{"compound": "bixbyite In2O3", "system": "N–N complex (N_O–N_O), charge state +3, total spin 1/2, approximate point group C1", "method": "r²SCAN on HSE06 geometries", "total spin population on the In atoms [electrons]": 0.07, "total spin population on the N atoms [electrons]": 0.82, "total spin population on the O atoms [electrons]": 0.10}